At the PW6B95-D3(BJ)//ωB97X-D3(BJ) level, the gas-phase silylation Rh(C2H4)2(acac) + SiH4 → Rh(C2H4)2(SiH3) + Hacac (Hacac: acetylacetone (enol), acac: acetylacetonate) (remark: not checked against measurements) shows a transition-state enthalpy at 298 K (relative to the separated reactants, singlet path, step 1 of 2) of 27.5 kJ/mol. According to PW6B95-D3(BJ)//ωB97X-D3(BJ), the gas-phase ligand exchange Cu(Me-amd) + AlH3 → CuH + AlH2(Me-amd) (Me-amd: N,N'-dimethylacetamidinate) (remark: not checked against measurements) has a transition-state enthalpy at 298 K (relative to the separated reactants, singlet path, step 2 of 2) of -225.5 kJ/mol. According to PBE0-D3(BJ)//ωB97X-D3(BJ), the gas-phase silylation Ir(acac)(CO)2 + SiH2Cl2 → Ir(SiHCl2)(CO)2 + Hacac (Hacac: acetylacetone (enol), acac: acetylacetonate) (remark: not checked against measurements) has a transition-state enthalpy at 298 K (relative to the separated reactants, singlet path, step 2 of 2) of 82.9 kJ/mol. At the ωB97M-V//ωB97X-D3(BJ) level, the exchange reaction SiF$_{4}$(g) + AlH(CH$_{3}$)$_{2}$(g) → SiHF$_{3}$(g) + Al(CH$_{3}$)$_{2}$F(g) (remark: not checked against measurements) shows a transition-state enthalpy at 298 K (relative to the separated reactants, singlet path, step 2 of 2) of -21.5 kJ/mol. At the PBE0-D3(BJ)//ωB97X-D3(BJ) level, the gas-phase oxidative addition CoCp(CO) + H2 → CoH2Cp(CO) (remark: the same calculation in ωB97M-V missed its lab check on activation energies) shows a transition-state enthalpy at 298 K (relative to the separated reactants, singlet path, step 2 of 2) of -13.9 kJ/mol. At the r²SCAN-D4//ωB97X-D3(BJ) level, the gas-phase oxidative addition RhCl(CO) + N2H4 → Rh(NH2)2Cl(CO) (remark: the same calculation in ωB97M-V missed its lab check on activation energies; part of the path wasn't followed, so the barrier may be higher; a far lower saddle may exist) shows a transition-state enthalpy at 298 K (relative to the separated reactants, triplet path) of 1.1 kJ/mol. According to r²SCAN-D4//ωB97X-D3(BJ), RuCl2(CO)3 + AlH3 → RuHCl(CO)3 + AlH2Cl (gas-phase ligand exchange) (remark: not checked against measurements) has a transition-state enthalpy at 298 K (relative to the separated reactants, singlet path, step 2 of 2) of -227.0 kJ/mol. According to PW6B95-D3(BJ)//ωB97X-D3(BJ), the gas-phase ligand exchange MoCp(CO)2(NO) + AlCl3 → MoCl(CO)2(NO) + AlCpCl2 (remark: not checked against measurements) has a transition-state enthalpy at 298 K (relative to the separated reactants, singlet path, step 1 of 2) of 22.8 kJ/mol. At the r²SCAN-D4//ωB97X-D3(BJ) level, the gas-phase reaction IrF$_{6}$ + HI → IrF$_{5}$I + HF (remark: the same calculation in ωB97M-V missed its lab check on activation energies; strong spin-orbit coupling is left out) shows a transition-state enthalpy at 298 K (relative to the separated reactants, quartet path, step 2 of 2) of 55.3 kJ/mol. At the r²SCAN-D4//ωB97X-D3(BJ) level, the vapor-phase oxidative addition (OA) step Co(CH$_{2}$CHCH$_{2}$)(CO)$_{2}$ + SiH$_{4}$ → CoH(CH$_{2}$CHCH$_{2}$)(SiH$_{3}$)(CO)$_{2}$ (remark: the same calculation in ωB97M-V missed its lab check on activation energies; part of the path wasn't followed, so the barrier may be higher) shows a transition-state enthalpy at 298 K (relative to the separated reactants, singlet path) of -28.5 kJ/mol. At the ωB97M-V//ωB97X-D3(BJ) level, the gas-phase protolysis Mo(CH2CHCH2)Cp(CO)2 + HCl → MoCpCl(CO)2 + CH3CHCH2 (remark: this method missed its lab check on activation energies) shows a transition-state enthalpy at 298 K (relative to the separated reactants, singlet path, step 2 of 2) of 81.3 kJ/mol. According to PBE0-D3(BJ)//ωB97X-D3(BJ), the vapor-phase oxidative addition (OA) step MoCl$_{4}$ + SiH$_{4}$ → MoH(SiH$_{3}$)Cl$_{4}$ (remark: the same calculation in ωB97M-V missed its lab check on activation energies; part of the path wasn't followed, so the barrier may be higher) has a transition-state enthalpy at 298 K (relative to the separated reactants, singlet path) of 121.0 kJ/mol. According to PW6B95-D3(BJ)//ωB97X-D3(BJ), the formation of Rh(SiH2Cl)Cl2(PF3) from RhCl(PF3) and SiH2Cl2 by gas-phase oxidative addition (remark: the same calculation in ωB97M-V missed its lab check on activation energies) has a transition-state enthalpy at 298 K (relative to the separated reactants, singlet path, step 2 of 2) of -90.5 kJ/mol. According to PW6B95-D3(BJ)//ωB97X-D3(BJ), the gas-phase reaction Hf(N(CH3)2)3Cp + SiH(NH2)3 → HfH(N(CH3)2)2Cp + Si(NH2)3(N(CH3)2) (second reactant: a molecular model of a hydride on nitride; surface modeled: silicon nitride) (remark: not checked against measurements) has a transition-state enthalpy at 298 K (relative to the separated reactants, singlet path, step 2 of 2) of 8.5 kJ/mol. At the r²SCAN-D4//ωB97X-D3(BJ) level, the gas-phase ligand exchange Ti(N(CH3)2)3Cp + BH3 → TiH(N(CH3)2)2Cp + BH2N(CH3)2 (remark: not checked against measurements) shows a transition-state enthalpy at 298 K (relative to the separated reactants, singlet path, step 2 of 2) of -102.7 kJ/mol. At the PW6B95-D3(BJ)//ωB97X-D3(BJ) level, the gas-phase addition MoO2I2 + NH3 → Mo(NH2O)(OH)I2 (remark: not checked against measurements; part of the path wasn't followed, so the barrier may be higher) shows a transition-state enthalpy at 298 K (relative to the separated reactants, triplet path, step 1 of 2) of 266.5 kJ/mol. According to PW6B95-D3(BJ)//ωB97X-D3(BJ), the silyl-transfer reaction RhCl(CO)$_{2}$ + Si$_{2}$Cl$_{6}$ → Rh(SiCl$_{3}$)(CO)$_{2}$ + SiCl$_{4}$ in the gas phase (remark: not checked against measurements) has a transition-state enthalpy at 298 K (relative to the separated reactants, singlet path, step 2 of 2) of -89.7 kJ/mol. At the r²SCAN-D4//ωB97X-D3(BJ) level, the gas-phase ligand exchange Mo(CH2CHCH2)Cp(CO)2 + Zn(C2H5)2 → Mo(C2H5)Cp(CO)2 + Zn(CH2CHCH2)(C2H5) (remark: not checked against measurements) shows a transition-state enthalpy at 298 K (relative to the separated reactants, singlet path, step 2 of 2) of 107.4 kJ/mol. According to PW6B95-D3(BJ)//ωB97X-D3(BJ), the gas-phase ligand exchange Cu(hfac)(vtms) + AlH3 → CuH(vtms) + AlH2(hfac) (hfac: hexafluoroacetylacetonate, vtms: vinyltrimethylsilane, SiC5H12) (remark: not checked against measurements) has a transition-state enthalpy at 298 K (relative to the separated reactants, singlet path, step 2 of 2) of -143.4 kJ/mol. According to r²SCAN-D4//ωB97X-D3(BJ), the gas-phase abstraction pathway from RhCl(CO)$_{2}$ + H to Rh(CO)$_{2}$ + HCl (remark: the same calculation in ωB97M-V missed its lab check on activation energies; the saddle lies below the separated products; part of the path wasn't followed, so the barrier may be higher) has a transition-state enthalpy at 298 K (relative to the separated reactants, doublet path) of -108.3 kJ/mol. According to r²SCAN-D4//ωB97X-D3(BJ), the gas-phase ligand exchange Co(acac)2 + BH3 → CoH(acac) + BH2OC(CH3)(CHC(CH3)(O)) (acac: acetylacetonate) (remark: not checked against measurements) has a transition-state enthalpy at 298 K (relative to the separated reactants, quartet path, step 1 of 2) of -85.1 kJ/mol. At the r²SCAN-D4//ωB97X-D3(BJ) level, the gas-phase ligand exchange WOCl4 + Al(N(CH3)2)3 → WO(N(CH3)2)Cl3 + Al(N(CH3)2)2Cl (remark: not checked against measurements) shows a transition-state enthalpy at 298 K (relative to the separated reactants, singlet path, step 2 of 2) of -100.3 kJ/mol. According to ωB97M-V//ωB97X-D3(BJ), Al(CH$_{3}$)$_{2}$Cl + SiH$_{2}$ → Al(SiH$_{2}$Cl)(CH$_{3}$)$_{2}$ (insertion, gas phase) (remark: this method missed its lab check on activation energies) has a transition-state enthalpy at 298 K (relative to the separated reactants, singlet path, step 2 of 2) of -134.6 kJ/mol. At the ωB97M-V//ωB97X-D3(BJ) level, the gas-phase ligand exchange RhCl(CO)2 + BH3 → RhH(CO)2 + BH2Cl (remark: not checked against measurements) shows a transition-state enthalpy at 298 K (relative to the separated reactants, singlet path, step 2 of 2) of -127.2 kJ/mol.